Calculated properties

Within DFT (r2SCAN), Al₃ScN₄ in P3m1 (-0.5% biaxial strain in the (0001) plane) is found to have a min. optical phonon freq. at Γ (imag. as negative) of 116.9 cm⁻¹, an average κL at room temperature of 98.87 W/m-K, a lattice thermal conductivity κ⊥ (normal to c) at room temperature of 126.7 W/m-K, a c-axis component of the lattice thermal conductivity tensor at room temperature of 43.23 W/m-K and a mean phonon thermal conductivity κph at room temperature, excluding phonon-isotope scattering of 98.95 W/m-K.
Ga₂NiZr₆ in P6̄2m (at 6 GPa) was studied in HSE12s (remark: without LO-TO splitting), where its highest optical phonon frequency at Γ equals 240 cm⁻¹.
Within hybrid DFT (HSE06), L12 Pd₃Cr (-1.5% uniaxial strain along [001]) is found to have a magnetic moment of 0.08 μB/atom.
AuSn in P-6m2 was studied in hybrid DFT (HSE06), where its DOS within ~0.2 eV of EF equals 0.386 states/eV per atom and its average Fermi velocity equals 12.12 10⁵ m/s.
bismuth antimonate in Cm was studied in r2SCAN+D3(BJ), where its enthalpy of formation equals -1.41 eV atom⁻¹.
Cu₃Si₂ in R3̄m (+1.12% shear strain between [0001] and [1-100]) was studied in DFT (r2SCAN), where its DOS within ~0.2 eV of EF equals 0.250 states/eV per atom, its strain energy equals 0.315 meV atom⁻¹ and its tangential stress equals 0.731 GPa.
Sc₂AsSe in P4/mmm was studied in DFT (r2SCAN), where its phonon-limited basal-plane resistivity at room temperature equals 21.64 μΩ cm, its ρph(300 K) along c equals 18.83 μΩ cm, its λ equals 0.312 and its electronic mean free path ℓ at room temperature equals 7.721 nm.
Within DFT-PBEsol, Ta2WV2C5 in P3m1 is found to have an enthalpy of formation of -0.18 eV atom⁻¹.
Within PET-OMat-S (machine-learned potential), ZnMgS₂ in Pna2₁ (-0.5% biaxial strain in the (001) plane) is found to have a volume per atom of 21.5 A^3/atom.
Within DFT-PBEsol, Zr₂SbS in R3m (on the lattice of Ti2SbS) is found to have a DOS within ~0.2 eV of EF of 0.465 states/eV per atom, an average Fermi velocity of 6.064 10⁵ m/s, a Drude plasma energy ħω_p averaged over directions of 5.435 eV, a ħω_p,ab of 5.401 eV, an ωp ∥ c of 5.502 eV and a (ρλ)_avg over directions of 11.16 10⁻¹⁶ Ω m².
RhZnAl4 in I41/amd was studied in DFT (r2SCAN), where its DOS within ~0.4 eV of EF equals 0.359 states/eV per atom.
RhPt₂ in I4/mmm was studied in DFT (r2SCAN), where its phonon-limited basal-plane resistivity at room temperature equals 11.24 μΩ cm, its ρph(300 K) along c equals 11.97 μΩ cm, its λ equals 0.659 and its electronic mean free path ℓ at room temperature equals 3.789 nm.
GaPt₆Hf in P4/mmm was studied in rev-vdW-DF2, where its enthalpy of formation equals -0.80 eV atom⁻¹.
PbSiGe2 in C2/m was studied in vdW-DF3-opt1, where its enthalpy of formation equals 0.20 eV atom⁻¹.
Within rev-vdW-DF2, Ti2IrSi3 in P4/mmm is found to have a DOS within ~0.2 eV of EF of 0.531 states/eV per atom.
Within PET-OMat-S (machine-learned potential), A15 niobium-germanium (+3% uniaxial strain along [001]) is found to have a strain energy of 7.910 meV atom⁻¹ and a σ_uniaxial (tensile > 0) of 4.421 GPa.